- Ca$_{2}$AuO$_{2}$Br in R$\bar{3}$m, (11$\bar{2}$0) surface plane, 9.4 Å thick: WC (remark: doubtful: it includes the strain energy of another functional's geometry) E$_{surf}$ 0.82 J/m2
- Ga2PSb in I-42d, (110) surface, 4.1 Å film: PBEsol E$_{surf}$ 0.55 J/m2